Computed values

Zn₅Se₂Te₃ (I4̄m2)
functional: DFT (PBEsol)
Debye temperature from elastic constants: 240.5 K